crystal; symmetry; system; theory; remark; migration energy E_m along [001] excluding zero-point energy [eV]; diffusion barrier along [001] with r2SCAN zero-point correction [eV]
pentatitanium trisilicide (Ti₅Si₃); P6₃/mcm, #193; Nᵢ diffusion; RPBE on rescaled r2SCAN geometries; not checked against measurements; 2.83; 2.82
Ta4N5; I4/m; O migration by the interstitial mechanism; RPBE on rescaled r2SCAN geometries; not checked against measurements; 1.64; 1.62